{"compound": "SnGeSi₂O₈", "space_group": "C2/m", "method": "v2-sregTM", "mean electron mass [electron masses]": 0.31}